First-principles data

We ran rVV10 on neutral interstitial W in W₂SSe₃ [P3m1] (relative to the pure elements, supercell of 48 atoms) and found that its formation enthalpy is 5.23 eV.